Computed values

Compound; Symmetry; Functional; Remark; Formation energy [eV per atom]; lab value
hexagonal BaAgSn; P-6m2; PBEsol; -; -0.51; -
orthorhombic ZrPd3Au2; Cmmm; PBEsol; -; -0.58; -
Ti2TaSn; Cmcm; r²SCAN+SOC; -; -0.30; -
monoclinic ordered Sc0.25Al0.75N; Pm; PBEsol; -; -1.48; -
cubic Sn3As4; P-43m; PET-OMAD-S (machine-learned potential); -; -0.02; -
Hf2NiAl3; R-3m; OFR2; -; -0.56; -
TaAu; P4/nmm; LDA; -; -0.13; -
Cd6BeS7; R3m; PBEsol; -; -0.64; -
hexagonal BaPtZn; P63/mmc; SevenNet-l3i5 (machine-learned potential); -; -0.62; -
Rb2BeO2; I4/mmm; PBEsol+D3(BJ); -; -1.76; -
CaZrBi2; R-3m; r2SCAN; -; -0.73; -
tetragonal B5N4P; I-4; PBEsol+D3(BJ); doubtful: it includes the strain energy of another functional's geometry; -0.87; -
hexagonal HfCoP; P-6m2; PBEsol; -; -1.09; -
monoclinic NaO2Cl; C2/c; RPA@r²SCAN; doubtful: it includes the strain energy of another functional's geometry; -0.73; formation enthalpy -73.85 kcal/mol, or -0.8006 eV/atom (298 K)
tetragonal CaLa2SnN; P4/mmm; r2SCAN; -; -1.15; -
rhombohedral HfMoWC2; R3m; r2SCAN; -; -0.25; -